DFT results

crystal & symmetry & case & theory & remark & transition-state energy for splitting CO2 in RPBE [eV] \\
\hline
D019 Co$_{3}$Pt & - & (0001) facet & RPBE & on (0001), next to Co & 0.92 \\
TiGa$_{2}$ & I4$_{1}$/amd, tetragonal & (116) facet & RPBE & on (116), C next to Ga and Ti, O to Ti, at a higher saddle than the lowest, with the bond at 1.34 Å & 0.33 \\